Computed values

PBEsol run on K₅CuP₂ (R-3m, no. 166) (remark: doubtful) finished: direction-averaged hole mass mh (harmonic mean) = 2.193 m_0
r2SCAN run on InGaAl₂N₄ (C2/m, no. 12) finished: direction-averaged hole mass mh (harmonic mean) = 0.861 m_0
rVV10 run on carbon tetrafluoride (CF₄) (C2/c, no. 15) (remark: doubtful) finished: direction-averaged hole mass mh (harmonic mean) = 7.859 m_0
PBEsol run on Mg₃Al₂O₆ (R3m, no. 160) finished: direction-averaged hole mass mh (harmonic mean) = 3.002 m_0
r2SCAN run on InAl₃SbAs₃ (P3m1, no. 156), +2% equibiaxial strain in (0001), other strain components zero finished: direction-averaged hole mass mh (harmonic mean) = 0.230 m_0, strain energy = 9.715 meV atom⁻¹, mean biaxial stress (tension positive) = 2.905 GPa
LAK run on SrLa₂RuO₆ (R-3, no. 148) (remark: doubtful) finished: direction-averaged hole mass mh (harmonic mean) = 4.586 m_0
MS-B86bl run on Ga2Al2P3Sb (R3m) finished: direction-averaged hole mass mh (harmonic mean) = 0.271 m_0
AK13 run on C9H5N (P-1), +1.5% biaxial strain in the (001) plane, other dimensions held (remark: doubtful: a control may not isolate what it is meant to, or may not be quite as described) finished: direction-averaged hole mass mh (harmonic mean) = 6.288 m_0